Simulation summary

With RPBE ΔSCF on r2SCAN+rVV10 geometries, we obtain for a surface Cu atom (bonded to 8 Cu, and to S of the adsorbate; 0.1 Å above the adsorbate-free surface's top heavy atom; one of 2 alike) beside intact adsorbed EtSH on uncovered (100) face of copper (0.99 nm⁻² coverage) (remark: its lab check passed, but had no case like this) a binding energy of the Cu 2p3/2 photoemission line (zero at the Fermi level, calibrated using one measured line) of 932.76 eV and a Cu 2p3/2 CLS relative to the substrate component of -0.05 eV.